Calculated properties

crystal	space group	theory	result
lithium lanthanum uranium selenide (Li3LaU2Se6)	C2/m, no. 12	DFT-r2SCAN	average net Bader charge per Li atom 0.91 e; average net Bader charge per La atom 1.79 e; average net Bader charge per U atom 1.83 e; average net Bader charge per Se atom -1.36 e
Co5Ni7 intermetallic	Cmmm, no. 65	DFT-r2SCAN	average net Bader charge per Co atom 0.13 e; average net Bader charge per Ni atom -0.09 e